{"formula": "bixbyite In2O3", "sg": "Ia-3", "case": "Na on In's site, charge -1, spin 1/2, on the In site with 6 O at a mean 2.18 Å, about C1 symmetry, nucleus: In with 6 O at 2.12 to 2.22 Å, 2.16 Å from the atom with the most spin", "xc": "r2SCAN on HSE06 geometries", "remark": "this charge is never the stable one", "e²Qq/h of ¹¹⁵In [MHz]": -90.9, "local spin population from Voronoi analysis [electrons]": -0.008}
{"formula": "monoclinic GaInO₄Zn", "sg": "No. 10", "case": "pair made of a gallium-on-zinc antisite defect and the zinc vacancy, Ga and Zn ordered in rows, charge 0, spin 1/2, about Cs symmetry, nucleus: In with 6 O at 2.14 to 2.22 Å, 3.98 Å from the atom with the most spin", "xc": "DD-PBE0 on HSE06 geometries", "remark": "this charge is never the stable one", "e²Qq/h of ¹¹⁵In [MHz]": 155, "local spin population from Voronoi analysis [electrons]": 0.000}